{"compound": "ZrRuSi on ZnO(0001)", "method": "r²SCAN with HSE06 band edges", "remark": "this method failed its lab check", "Schottky barrier height for electrons [eV]": -1.01, "Schottky barrier height for holes [eV]": 3.51}
{"compound": "monolayer SnO on VS2", "method": "r²SCAN+rVV10 with HSE06 band edges", "remark": "this method failed a lab check: a barrier's change between two contacts, against spectra", "Schottky barrier height for electrons [eV]": 2.923, "Schottky barrier height for holes [eV]": 1.065}
{"compound": "SrSn(111)/Sr2Ge(001) interface", "method": "r²SCAN+rVV10 with HSE06 band edges", "remark": "this method failed a lab check: a barrier's change between two metals on one substrate", "Schottky barrier height for electrons [eV]": 0.37, "Schottky barrier height for holes [eV]": 0.41}
{"compound": "Pnma TiSi(110) on P3121 GeO2(10-11)", "method": "r²SCAN+rVV10 with HSE06 band edges", "remark": "this method failed a lab check: a barrier's change between two metals on one substrate", "Schottky barrier height for electrons [eV]": 0.38, "Schottky barrier height for holes [eV]": 5.05}
{"compound": "Pt2Ge/3C-SiC(100) Schottky contact", "method": "r²SCAN with HSE06 band edges", "remark": "this method failed its lab check", "Schottky barrier height for electrons [eV]": 0.74, "Schottky barrier height for holes [eV]": 1.48}
{"compound": "Ni2B/AlGaN2(10-10) Schottky contact", "method": "r²SCAN with HSE06 band edges", "remark": "this method failed its lab check", "Schottky barrier height for electrons [eV]": 1.94, "Schottky barrier height for holes [eV]": 2.25}
{"compound": "V8N(110)/NiO(100) interface", "method": "r²SCAN+rVV10 with HSE06 band edges", "remark": "this method failed a lab check: a barrier's change between two metals on one substrate", "Schottky barrier height for electrons [eV]": 2.40, "Schottky barrier height for holes [eV]": 2.23}
{"compound": "CuAu(101) on a PbF2(111) (fluorite type) substrate", "method": "r²SCAN+rVV10 with HSE06 band edges", "Schottky barrier height for electrons [eV]": 2.51}
{"compound": "TiRh3/AlN(0001) Schottky contact", "method": "r²SCAN with HSE06 band edges", "remark": "this method failed its lab check", "Schottky barrier height for electrons [eV]": 3.14, "Schottky barrier height for holes [eV]": 2.46}
{"compound": "Mg0.6B0.4O1.2/Si interface", "method": "r²SCAN with hybrid band edges", "remark": "a learned potential made the glass; this method failed its lab check", "electron barrier from Si into Mg0.6B0.4O1.2 [eV]": 1.931, "hole barrier from Si into Mg0.6B0.4O1.2 [eV]": 4.452}
{"compound": "HfGe2/6H-SiC(000-1) Schottky contact", "method": "r²SCAN with HSE06 band edges", "remark": "this method failed its lab check", "Schottky barrier height for electrons [eV]": 1.21, "Schottky barrier height for holes [eV]": 1.70}
{"compound": "HfC on Ge(110)", "method": "r²SCAN with HSE06 band edges", "remark": "this method failed its lab check", "Schottky barrier height for electrons [eV]": 0.55, "Schottky barrier height for holes [eV]": 0.10}
{"compound": "NiBi2/GaN(10-10) Schottky contact", "method": "r²SCAN with HSE06 band edges", "remark": "this method failed its lab check", "Schottky barrier height for electrons [eV]": 1.16, "Schottky barrier height for holes [eV]": 1.99}
{"compound": "AuSn on CdTe(001)", "method": "r²SCAN with HSE06 band edges", "remark": "this method failed its lab check", "Schottky barrier height for electrons [eV]": 0.52, "Schottky barrier height for holes [eV]": 0.73}
{"compound": "Hf/ZnSe(110) Schottky contact", "method": "r²SCAN with HSE06 band edges", "remark": "this method failed a lab check: a barrier's change between two contacts on one III–V crystal; this method failed a lab check: a barrier's change between two nitrides or other such compounds on Si or Ge", "Schottky barrier height for electrons [eV]": 0.51, "Schottky barrier height for holes [eV]": 1.78}
{"compound": "Y2BiO2(103)/hexagonal BN(0001) interface", "method": "r²SCAN+rVV10 with HSE06 band edges", "remark": "this method failed a lab check: a barrier's change between two metals on one substrate", "Schottky barrier height for electrons [eV]": 1.85, "Schottky barrier height for holes [eV]": 3.67}
{"compound": "Ru(0001) on a Ca-ended CaSnO3(010) (orthorhombic perovskite type) substrate", "method": "r²SCAN+rVV10 with HSE06 band edges", "Schottky barrier height for electrons [eV]": 0.61}
{"compound": "Sr on 3C-SiC(110)", "method": "r²SCAN with HSE06 band edges", "remark": "this method failed its lab check", "Schottky barrier height for electrons [eV]": 0.75, "Schottky barrier height for holes [eV]": 1.47}
{"compound": "Mg/ZnS(110) Schottky contact", "method": "r²SCAN with HSE06 band edges", "remark": "this method failed a lab check: a barrier's change between two contacts on one III–V crystal; this method failed a lab check: a barrier's change between two nitrides or other such compounds on Si or Ge", "Schottky barrier height for electrons [eV]": 1.18, "Schottky barrier height for holes [eV]": 2.18, "experiment": "Mg on ZnS: Schottky barrier for electrons 0.82 eV (300 K)"}
{"compound": "Ru in place of Ti at the interface of C49-TiSi2(010) on Si0.5Ge0.5(001)", "system": "1.62×10¹⁴ per cm²", "method": "r2SCAN", "remark": "an idealized interface; this method failed its lab check", "n-type Schottky barrier ΦBn [eV]": 0.37, "Schottky barrier height for holes [eV]": 0.22}
{"compound": "amorphous Ga0.5Hf0.5O1.5N0.17 on GaN", "method": "r²SCAN with hybrid band edges", "remark": "a learned potential made the glass; this method failed a lab check: barrier for electrons", "electron barrier from GaN into Ga0.5Hf0.5O1.5N0.17 [eV]": 1.286}
{"compound": "NbSi2/H-terminated diamond(111) Schottky contact", "method": "r²SCAN with HSE06 band edges", "remark": "this method failed its lab check", "Schottky barrier height for electrons [eV]": 4.67, "Schottky barrier height for holes [eV]": 0.62}
{"compound": "Hf2P2O9/GaSb interface", "method": "r²SCAN with hybrid band edges", "remark": "a learned potential made the glass; this method failed its lab check", "electron barrier from GaSb into Hf2P2O9 [eV]": 3.108, "hole barrier from GaSb into Hf2P2O9 [eV]": 4.695}
{"compound": "La3Sn7/SiGe(100) Schottky contact", "method": "r²SCAN with HSE06 band edges", "remark": "this method failed its lab check", "Schottky barrier height for electrons [eV]": 0.56, "Schottky barrier height for holes [eV]": 0.47}